DFT results

compound	space group	method	effective mass of electrons [m0]
Sn2Ge2SSe3	Pm	LDA	0.28
Cd4Te3S	P-43m	PBE	0.05